{"compound": "Ni3PdSi4", "space_group": "P2_1/m", "method": "r2SCAN meta-GGA", "density [g/cm³]": 6.48, "energy above competing phases [meV/atom]": 31, "cohesive energy [eV/atom]": 5.04, "states at Fermi level [per eV per atom]": 0.27}
{"compound": "Hf9Pd4Pt", "space_group": "P4/mmm", "method": "r2SCAN meta-GGA", "density [g/cm³]": 13.78, "cohesive energy [eV/atom]": 6.25, "states at Fermi level [per eV per atom]": 0.681}